Relaxed structures from a DFT study of the gas-phase oxidative addition IrCl(CO)2 + HI → IrHClI(CO)2

They can include metastable forms and fragments. Learned potentials proposed many of the starting structures.

A free molecule (2 C, 1 Cl, 1 H, 1 I, 1 Ir and 2 O atoms, singlet), relaxed in ωB97X-D3(BJ):
8
pbc="F F F"
Ir 0.233 0.112 0.342
C -0.484 1.34 -0.946
O -0.885 2.076 -1.707
C -1.015 -1.287 0.066
O -1.762 -2.126 -0.092
Cl 1.668 1.817 0.941
H 1.019 -0.531 -0.805
I 1.226 -1.402 2.201

The reactants' complex (2 C, 1 Cl, 1 H, 1 I, 1 Ir and 2 O atoms, singlet), relaxed in ωB97X-D3(BJ):
8
pbc="F F F"
Ir 0.037 0.052 -0.055
C 0.615 -1.115 1.266
O 0.964 -1.838 2.083
C 1.786 0.522 -0.478
O 2.85 0.823 -0.751
Cl -0.742 1.504 -1.708
I -2.522 -0.485 0.404
H -2.987 0.537 -0.761
